zircon (ZrSiO4), tantalum-for-silicon substitution / HSE06 hybrid DFT / distance from the Ta atom to its nearest neighbour, O (charge -3) 1.88 Å / displacement of the Ta atom from the lattice site (charge -3) 0.24 Å